r2SCAN gives Rh on Ti's site in rutile TiO2 (space group P42/mnm) (charge -1) (remark: such values missed their lab check, which had only other elements) a mean initial-state Ti 2p binding energy shift of 2 atoms at 2.9 Å from the defect centre, relative to the pristine crystal of -0.12 eV and a mean initial-state Ti 2p binding energy shift of 2 atoms at 3.6 Å from the defect centre, relative to the pristine crystal of -0.07 eV.